Simulation summary

When InAlGaScN4 (space group Pm) is calculated with PET-OMat-S+D3(BJ) (machine-learned potential), the ΔH_mix relative to ScGaAl2N4 (Pm) and ScGaIn2N4 (Pm) is 50.69 meV atom⁻¹.